HfSiC2 (space group No. 115) (ε_[100] = -1%, uniaxial) was studied in DFT (PBE), where its volume equals 13.2 A^3/atom.